Calculated properties

Task: estimate the HSE06 on r²SCAN+rVV10 geometries result for polar orthorhombic (Pca21) Hf0.5Zr0.5O2 with Sc on 3.12% of the cation sites and H on 1.56% of the anion sites (stress-free, one quasi-random Zr16Hf15ScO63H cell, uniform polarization reversal with the polar and spacer layers swapping roles) (remark: another path to the same state is lower).
Answer: calculated band gap Eg (at the transition state) 5.95 eV

Q: What does HSE06 ΔSCF give for an N atom (bonded to 3 Si at 1.72 to 1.94 Å; 2.5 Å from the defect's centre; 0.8 Å into the amorphous Si3N4 from the interface) at interstitial H (charge -1; 1.0 Å into the Si from the interface) in a stack of Si3N4/Si(001) stack (remark: atoms' shifts narrowly missed their lab check; one small model of the interface)?
A: The N 1s XPS peak shift toward higher binding energy from the average position inside the amorphous Si3N4 before the defect is introduced is -1.43 eV.